{"compound": "V2CuAl5", "space_group": "P4/mmm", "method": "r2SCAN", "B_0 [GPa]": 128}
{"compound": "orthorhombic aluminum antimonate", "space_group": "Cmmm", "method": "r2SCAN", "V/N [Å³/atom]": 10.2}
{"compound": "hexagonal Ba₂NiNbO₆", "space_group": "P6₃/mmc", "system": "neutral O vacancy, oxygen chemical potential at its upper limit", "method": "r²SCAN+U", "defect formation energy [eV]": 0.81}
{"compound": "La10Ir23", "space_group": "P-3m1", "method": "r2SCAN", "magnetization M [Bohr magnetons per atom]": 0.00}
{"compound": "tetragonal Ba₂₄Co₇O₃₆(NO₄)", "space_group": "P-4m2", "method": "r²SCAN+U", "formation energy from the elements [eV atom⁻¹]": -2.36}
{"compound": "GaBH4", "space_group": "F-43m", "method": "HSE06", "calculated E_g^dir [eV]": 4.44}
{"compound": "cubic barium titanate", "space_group": "Pm-3m", "method": "HSE06", "calculated E_g^dir [eV]": 3.30, "calculated E_g^SOC [eV]": 3.20, "experiment": "band gap 3.41 eV (thermal gap from high-temperature equilibrium conductivity (above 600 C), conductivity minimum vs PO2)"}
{"compound": "rhombohedral Zr₂Ir₃AlGe", "space_group": "R3m", "method": "PBEsol", "magnetization M [Bohr magnetons per atom]": 0.00}
{"compound": "In5N4", "space_group": "R3m", "method": "r²SCAN+rVV10", "G-modulus [GPa]": 44, "Young's modulus E [GPa]": 117}
{"compound": "Ba2La3Zn4", "space_group": "I4/mmm", "method": "r²SCAN+rVV10", "remark": "the magnetic order is undecided", "largest site-resolved magnetic moment [Bohr magnetons]": 0.14, "μ_0M_s [T]": 0.02, "Fermi-level spin polarization magnitude [%]": 11}
{"compound": "orthorhombic Mg₅RhPd₅Pb", "space_group": "Pmmm", "method": "r2SCAN", "V/N [Å³/atom]": 16.2}
{"compound": "K2Ca6As", "space_group": "P-3m1", "method": "r²SCAN+rVV10", "V/N [Å³/atom]": 46.4}
{"compound": "MnTi3N4", "space_group": "Pm-3m", "method": "r2SCAN", "V/N [Å³/atom]": 9.4}
{"compound": "monoclinic Li₂CaMgAl₂N₄", "space_group": "P2₁/c", "method": "r2SCAN", "formation energy from the elements [eV atom⁻¹]": -1.14}
{"compound": "orthorhombic YAsS (0 0 1)", "space_group": "Cmce", "method": "r2SCAN", "E_surf [J/m^2]": 0.57}
{"compound": "trigonal Nb₃MoPdHg₃C₂ (0001)", "space_group": "P-3m1", "system": "slab: large", "method": "RPBE", "H adsorption energy (RPBE) [eV]": 0.30, "ΔE_ads(CO) at the RPBE level [eV]": -0.70, "relative adsorption energy E_ad(H) − E_ad(CO) at the RPBE level [eV]": 1.00}
{"compound": "orthorhombic Cs₄ZrTiAs₄", "space_group": "I222", "method": "r2SCAN", "ion-clamped dielectric constant (r²SCAN)": 6.82}
{"compound": "tetragonal Mg₆NiFeO₈", "space_group": "P4/mmm", "method": "r²SCAN+U", "B_0 [GPa]": 174}
{"compound": "tetragonal Hf₂Hg₄Zn", "space_group": "P4/mmm", "method": "r2SCAN", "G-modulus [GPa]": 29, "Young's modulus E [GPa]": 78}
{"compound": "rhombohedral Ca₃Sc₈In₃Se₈S₈", "space_group": "R-3m", "method": "r²SCAN+rVV10", "formation energy from the elements [eV atom⁻¹]": -1.89}
{"compound": "rhombohedral ZnNiMn₃O₈", "space_group": "R-3m", "method": "r²SCAN+U", "largest site-resolved magnetic moment [Bohr magnetons]": 2.70, "μ_0M_s [T]": 0.58, "lowest energy among non-FM spin configurations, referenced to FM [meV per magnetic atom]": -18}
{"compound": "Dy2MgHfO6", "space_group": "P21/c", "method": "r2SCAN", "remark": "4f moments left out", "magnetization M [Bohr magnetons per atom]": 0.00}
{"compound": "orthorhombic CuAlSi₂As₄", "space_group": "Pmn2₁", "method": "r2SCAN", "calculated band gap [eV]": 0.34}
{"compound": "hexagonal LiFeIr₃Al (0001)", "space_group": "P-6", "method": "r2SCAN", "E_surf [J/m^2]": 1.96}